Computed values

## monoclinic Tl2CSe2S in Cc, #9
DFT (r2SCAN) results
ΔHf: -0.07 eV/atom

## Y2RhSn in P21/m
r2SCAN+SOC results
remark: doubtful: it includes the strain energy of another functional's geometry
ΔHf: -0.88 eV/atom

## monoclinic Cu2AgInP2O8 in C2/m, #12
DFT (r2SCAN) results
ΔHf: -1.68 eV/atom

## monoclinic RhMn2NiSe8 in C2/m, #12
rVV10 results
remark: not the ground state
ΔHf: -0.36 eV/atom

## tetragonal MoRhPt in I4mm, #107
DFT (r2SCAN) results
ΔHf: -0.27 eV/atom

## cubic NaPb4B3N6 in Im-3m, #229
hybrid DFT (HSE06) results
ΔHf: 0.00 eV/atom

## orthorhombic Na2SnICl3 in Amm2, #38
DFT (PBEsol) results
ΔHf: -1.39 eV/atom

## monoclinic TaAgPt3 in Cm, #8
SevenNet-0 (machine-learned potential) results
ΔHf: -0.43 eV/atom

## orthorhombic Ba2CaS3 in Immm, #71
DFT-LDA results
remark: doubtful: it includes the strain energy of another functional's geometry
ΔHf: -2.35 eV/atom

## orthorhombic MnCoGe
hybrid DFT (HSE06) results
remark: doubtful: it includes the strain energy of another functional's geometry
ΔHf: -0.07 eV/atom

## monoclinic InRhBr6 in C2, #5, free-standing 2D crystal, 1-layer slab
rev-vdW-DF2 results
ΔHf: -0.82 eV/atom

## monoclinic Cd3Zn2Te4Se in Cm, #8
GAM results
ΔHf: -0.38 eV/atom